Simulation summary

crystal	method	log10 p (cm^-3)	acceptor transition level relative to the VBM [eV]
Ge with 30% Si, doped with 10^20.35 cm⁻³ Ga, grown at 900 °C	VASP (PBEsol with hybrid band edges)	20.35	0.0186